Computed values

Crystal & Case & Functional & Remark & Vertical photoluminescence energy for hole capture at charge -2 [eV] \\
\hline
m-HfO2 & substitutional Lu on the Hf site neighboring an O monovacancy, oxygen site having 3 hafnium neighbours, mean distance 2.08 Å, excess of spin-up over spin-down worth 0 μB at charge -1 and 1 μB at charge -2 & r2SCAN & the pair isn't bound at some charges; one charge would lose its carrier to a band; the host also self-traps holes; such energies were too low in their lab check & 4.00 \\